Simulation summary

## YFe2GeP (I4mm), +2.4% uniaxial strain along [110]
DFT-HSE06 results
computed band gap: 0.00 eV

## ScNi2Pt2Au (Imm2)
DFT-r2SCAN results
computed band gap: 0.00 eV

## Rb2K2MgP2 (R-3m), on the lattice of Rb2K2CdP2
M06-2X results
computed band gap: 2.56 eV

## Ti5In3 (P63/mcm)
rev-vdW-DF2 results
computed band gap: 0.00 eV

## Al5P4Sb (R3m), +1.5% uniaxial strain along [0001], other dimensions held
HSE03 results
computed band gap: 0.37 eV

## BNH2 (P43212), at 0.5 GPa
HISS results
computed band gap: 6.82 eV

## NbPd6Cu (Amm2), +2% biaxial strain in the (010) plane
DFT-HSE06 results
computed band gap: 0.00 eV

## carbon dioxide (P42/mnm)
r2SCAN+D3(BJ) results
computed band gap: 7.18 eV

## laitakarite (Bi4Se3) (R-3m), -1.2% uniaxial strain along [11-20]
optB86b-vdW results
computed band gap: 0.00 eV

## Co6PtPd (P4/mmm), +2.4% uniaxial strain along [110]
DFT-PBEsol results
computed band gap: 0.00 eV

## La2NiTiO6 (R-3)
r2SCAN+rVV10 results
remark: not the ground state
computed band gap: 2.38 eV

## ThSi2-type yttrium disilicide (I41/amd), +1% biaxial strain in the (110) plane
DFT-HSE06 results
computed band gap: 0.00 eV
lab value: unstrained YSi2 (phase not stated): band gap 0 eV (metallic, no gap)

## Ge2Zn2STe3 (P4/mmm)
DFT-HSE06 results
computed band gap: 0.00 eV

## Zr2PtSiGe (I4/m)
DFT-r2SCAN results
computed band gap: 0.00 eV

## GdLa3O (P4/mmm)
DFT-HSE06 results
computed band gap: 0.00 eV

## SrPbGeSe4 (Ama2), +2.4% shear strain between [100] and [010]
DFT-HSE06 results
computed band gap: 2.24 eV